First-principles data

| compound | system | method | remark | result |
|---|---|---|---|---|
| Co + Ge system (two neutral atoms in free space) | lowest-lying state found, rV(r)/(Z_1Z_2) in atomic units | scalar-relativistic r²SCAN | not checked against measurements | φ(r = 0.25 Å) 0.181; φ(r = 0.3 Å) 0.142; φ(r = 0.35 Å) 0.113; φ(r = 0.4 Å) 0.0867; φ(r = 0.45 Å) 0.0675; φ(r = 0.5 Å) 0.0536 |
| an isolated pair of neutral Ar and Pt atoms | lowest electronic state found, the interaction energy over the bare nuclei's repulsion | scalar-relativistic r²SCAN | not checked against measurements | φ(r = 0.3 Å) 0.120; φ(r = 0.35 Å) 0.0944; φ(r = 0.4 Å) 0.0746; φ(r = 0.45 Å) 0.0593; φ(r = 0.5 Å) 0.0476; φ(r = 0.6 Å) 0.0320 |
| an isolated pair of neutral He and Tl atoms | lowest electronic state found, the interaction energy over the bare nuclei's repulsion | scalar-relativistic r²SCAN | not checked against measurements; lacks spin-orbit coupling, which matters here | φ(r = 2 Å) 0.000588; φ(r = 2.2 Å) 0.000315; φ(r = 2.4 Å) 0.000163; φ(r = 2.6 Å) 8.05e-05; φ(r = 2.8 Å) 3.75e-05 |
| an isolated pair of neutral P and Lu atoms | lowest electronic state found, the interaction energy over the bare nuclei's repulsion | scalar-relativistic r²SCAN | not checked against measurements | φ(r = 0.6 Å) 0.0320; φ(r = 0.7 Å) 0.0219; φ(r = 0.8 Å) 0.0155; φ(r = 0.9 Å) 0.0110; φ(r = 1 Å) 0.00774; φ(r = 1.1 Å) 0.00538 |
| an isolated pair of neutral Cu and Ru atoms | lowest electronic state found, the interaction energy over the bare nuclei's repulsion | scalar-relativistic r²SCAN | not checked against measurements | φ(r = 1.3 Å) 0.00201; φ(r = 1.4 Å) 0.00132; φ(r = 1.5 Å) 0.000847; φ(r = 1.6 Å) 0.000489; φ(r = 1.8 Å) 5.71e-05; φ(r = 2 Å) -0.000148 |
| In + Pt system (two neutral atoms in free space) | lowest-lying state found, rV(r)/(Z_1Z_2) in atomic units | scalar-relativistic r²SCAN | not checked against measurements; lacks spin-orbit coupling, which matters here | φ(r = 1.8 Å) 0.000165; φ(r = 2 Å) -2.58e-05; φ(r = 2.2 Å) -0.000112 |
| an isolated pair of neutral Ga and Tl atoms | lowest electronic state found, the interaction energy over the bare nuclei's repulsion | scalar-relativistic r²SCAN | not checked against measurements; lacks spin-orbit coupling, which matters here | φ(r = 1.8 Å) 0.000241; φ(r = 2 Å) 5.89e-05; φ(r = 2.2 Å) -3.25e-05; φ(r = 2.4 Å) -7.53e-05 |
| Ti + In system (two neutral atoms in free space) | lowest-lying state found, rV(r)/(Z_1Z_2) in atomic units | scalar-relativistic r²SCAN | not checked against measurements | φ(r = 0.6 Å) 0.0397; φ(r = 0.7 Å) 0.0264; φ(r = 0.8 Å) 0.0183; φ(r = 0.9 Å) 0.0131 |
| Si + Fe system (two neutral atoms in free space) | lowest-lying state found, rV(r)/(Z_1Z_2) in atomic units | scalar-relativistic r²SCAN | not checked against measurements | φ(r = 0.2 Å) 0.267; φ(r = 0.25 Å) 0.214; φ(r = 0.3 Å) 0.168; φ(r = 0.35 Å) 0.132; φ(r = 0.4 Å) 0.106; φ(r = 0.45 Å) 0.0857 |
| K + Ca system (two neutral atoms in free space) | lowest-lying state found, rV(r)/(Z_1Z_2) in atomic units | scalar-relativistic r²SCAN | not checked against measurements | φ(r = 0.5 Å) 0.0789; φ(r = 0.6 Å) 0.0578; φ(r = 0.7 Å) 0.0433; φ(r = 0.8 Å) 0.0312; φ(r = 0.9 Å) 0.0225; φ(r = 1 Å) 0.0170 |
| K + Bi system (two neutral atoms in free space) | lowest-lying state found, rV(r)/(Z_1Z_2) in atomic units | scalar-relativistic r²SCAN | not checked against measurements; lacks spin-orbit coupling, which matters here | φ(r = 1.1 Å) 0.00662; φ(r = 1.2 Å) 0.00498; φ(r = 1.3 Å) 0.00374; φ(r = 1.4 Å) 0.00280; φ(r = 1.5 Å) 0.00209; φ(r = 1.6 Å) 0.00155 |
| S + Mo system (two neutral atoms in free space) | lowest-lying state found, rV(r)/(Z_1Z_2) in atomic units | scalar-relativistic r²SCAN | not checked against measurements | φ(r = 1.1 Å) 0.00787; φ(r = 1.2 Å) 0.00543; φ(r = 1.3 Å) 0.00363; φ(r = 1.4 Å) 0.00226; φ(r = 1.5 Å) 0.00127; φ(r = 1.6 Å) 0.000566 |
| Rh + Au system (two neutral atoms in free space) | lowest-lying state found, rV(r)/(Z_1Z_2) in atomic units | scalar-relativistic r²SCAN | not checked against measurements | φ(r = 0.9 Å) 0.00767; φ(r = 1 Å) 0.00524; φ(r = 1.1 Å) 0.00363; φ(r = 1.2 Å) 0.00253; φ(r = 1.3 Å) 0.00175; φ(r = 1.4 Å) 0.00120 |
| Sc + Cu system (two neutral atoms in free space) | lowest-lying state found, rV(r)/(Z_1Z_2) in atomic units | scalar-relativistic r²SCAN | not checked against measurements | φ(r = 1.8 Å) 4.46e-05; φ(r = 2 Å) -0.000260; φ(r = 2.2 Å) -0.000459 |
| Kr + La system (two neutral atoms in free space) | lowest-lying state found, rV(r)/(Z_1Z_2) in atomic units | scalar-relativistic r²SCAN | not checked against measurements; r2SCAN's free La atom has a configuration that isn't the lowest in CCSD(T) | φ(r = 1.1 Å) 0.00656; φ(r = 1.2 Å) 0.00503; φ(r = 1.3 Å) 0.00383; φ(r = 1.4 Å) 0.00291; φ(r = 1.5 Å) 0.00220; φ(r = 1.6 Å) 0.00168 |
| Nb + La system (two neutral atoms in free space) | lowest-lying state found, rV(r)/(Z_1Z_2) in atomic units | scalar-relativistic r²SCAN | not checked against measurements | φ(r = 0.8 Å) 0.0150; φ(r = 0.9 Å) 0.0107; φ(r = 1 Å) 0.00771 |
| Si + Co system (two neutral atoms in free space) | lowest-lying state found, rV(r)/(Z_1Z_2) in atomic units | scalar-relativistic r²SCAN | not checked against measurements; r2SCAN's free Co atom has a configuration that isn't the lowest in CCSD(T) | φ(r = 0.8 Å) 0.0222; φ(r = 0.9 Å) 0.0145; φ(r = 1 Å) 0.00953; φ(r = 1.1 Å) 0.00631; φ(r = 1.2 Å) 0.00412; φ(r = 1.3 Å) 0.00260 |
| Sc + Br system (two neutral atoms in free space) | lowest-lying state found, rV(r)/(Z_1Z_2) in atomic units | scalar-relativistic r²SCAN | not checked against measurements | φ(r = 1.2 Å) 0.00614; φ(r = 1.3 Å) 0.00449; φ(r = 1.4 Å) 0.00310; φ(r = 1.5 Å) 0.00203; φ(r = 1.6 Å) 0.00122; φ(r = 1.8 Å) 0.000127 |
| B + Co system (two neutral atoms in free space) | lowest-lying state found, rV(r)/(Z_1Z_2) in atomic units | scalar-relativistic r²SCAN | not checked against measurements; r2SCAN's free Co atom has a configuration that isn't the lowest in CCSD(T) | φ(r = 1.2 Å) 0.00123; φ(r = 1.3 Å) -0.000376; φ(r = 1.4 Å) -0.00155 |
| Zn + Ga system (two neutral atoms in free space) | lowest-lying state found, rV(r)/(Z_1Z_2) in atomic units | scalar-relativistic r²SCAN | not checked against measurements | φ(r = 1.2 Å) 0.00346; φ(r = 1.3 Å) 0.00239; φ(r = 1.4 Å) 0.00168; φ(r = 1.5 Å) 0.00117; φ(r = 1.6 Å) 0.000795; φ(r = 1.8 Å) 0.000334 |
| Cl + Mo system (two neutral atoms in free space) | lowest-lying state found, rV(r)/(Z_1Z_2) in atomic units | scalar-relativistic r²SCAN | not checked against measurements | φ(r = 2 Å) -0.000580 |
| Br + Y system (two neutral atoms in free space) | lowest-lying state found, rV(r)/(Z_1Z_2) in atomic units | scalar-relativistic r²SCAN | not checked against measurements | φ(r = 0.3 Å) 0.132; φ(r = 0.35 Å) 0.104; φ(r = 0.4 Å) 0.0823; φ(r = 0.45 Å) 0.0668; φ(r = 0.5 Å) 0.0552; φ(r = 0.6 Å) 0.0354 |
| Mo + Lu system (two neutral atoms in free space) | lowest-lying state found, rV(r)/(Z_1Z_2) in atomic units | scalar-relativistic r²SCAN | not checked against measurements | φ(r = 0.8 Å) 0.0109; φ(r = 0.9 Å) 0.00728; φ(r = 1 Å) 0.00484; φ(r = 1.1 Å) 0.00323; φ(r = 1.2 Å) 0.00216; φ(r = 1.3 Å) 0.00144 |
| an isolated pair of neutral He and N atoms | lowest electronic state found, the interaction energy over the bare nuclei's repulsion | scalar-relativistic r²SCAN | not checked against measurements | φ(r = 2 Å) 0.00274; φ(r = 2.2 Å) 0.00144; φ(r = 2.4 Å) 0.000747; φ(r = 2.6 Å) 0.000389 |
| P + As system (two neutral atoms in free space) | lowest-lying state found, rV(r)/(Z_1Z_2) in atomic units | scalar-relativistic r²SCAN | not checked against measurements | φ(r = 1.1 Å) 0.00813; φ(r = 1.2 Å) 0.00560; φ(r = 1.3 Å) 0.00360; φ(r = 1.4 Å) 0.00205; φ(r = 1.5 Å) 0.000890; φ(r = 1.6 Å) 5.71e-05 |
| Ne + Cl system (two neutral atoms in free space) | lowest-lying state found, rV(r)/(Z_1Z_2) in atomic units | scalar-relativistic r²SCAN | not checked against measurements | φ(r = 0.4 Å) 0.134; φ(r = 0.45 Å) 0.115; φ(r = 0.5 Å) 0.0980; φ(r = 0.6 Å) 0.0665; φ(r = 0.7 Å) 0.0443; φ(r = 0.8 Å) 0.0300 |
| an isolated pair of neutral Mn and Sn atoms | lowest electronic state found, the interaction energy over the bare nuclei's repulsion | scalar-relativistic r²SCAN | not checked against measurements | φ(r = 2.2 Å) -0.000152; φ(r = 2.4 Å) -0.000248 |
| Sr + Ba system (two neutral atoms in free space) | lowest-lying state found, rV(r)/(Z_1Z_2) in atomic units | scalar-relativistic r²SCAN | not checked against measurements | φ(r = 1.4 Å) 0.00309; φ(r = 1.5 Å) 0.00237; φ(r = 1.6 Å) 0.00182; φ(r = 1.8 Å) 0.00108; φ(r = 2 Å) 0.000628; φ(r = 2.2 Å) 0.000357 |
| P + Rb system (two neutral atoms in free space) | lowest-lying state found, rV(r)/(Z_1Z_2) in atomic units | scalar-relativistic r²SCAN | not checked against measurements | φ(r = 1.8 Å) 0.00106; φ(r = 2 Å) 0.000558; φ(r = 2.2 Å) 0.000261; φ(r = 2.4 Å) -6.85e-05; φ(r = 2.6 Å) -0.000270 |
| Cl + Ti system (two neutral atoms in free space) | lowest-lying state found, rV(r)/(Z_1Z_2) in atomic units | scalar-relativistic r²SCAN | not checked against measurements; r2SCAN's free Ti atom has a configuration that isn't the lowest in CCSD(T) | φ(r = 0.8 Å) 0.0283; φ(r = 0.9 Å) 0.0194; φ(r = 1 Å) 0.0136; φ(r = 1.1 Å) 0.00994; φ(r = 1.2 Å) 0.00708; φ(r = 1.3 Å) 0.00476 |
| Rb + Ag system (two neutral atoms in free space) | lowest-lying state found, rV(r)/(Z_1Z_2) in atomic units | scalar-relativistic r²SCAN | not checked against measurements | φ(r = 0.3 Å) 0.125; φ(r = 0.35 Å) 0.0988; φ(r = 0.4 Å) 0.0801; φ(r = 0.45 Å) 0.0634; φ(r = 0.5 Å) 0.0508; φ(r = 0.6 Å) 0.0344 |
| F + Ba system (two neutral atoms in free space) | lowest-lying state found, rV(r)/(Z_1Z_2) in atomic units | scalar-relativistic r²SCAN | not checked against measurements | φ(r = 1.1 Å) 0.00639; φ(r = 1.2 Å) 0.00396; φ(r = 1.3 Å) 0.00230; φ(r = 1.4 Å) 0.00113; φ(r = 1.5 Å) 0.000279; φ(r = 1.6 Å) -0.000366 |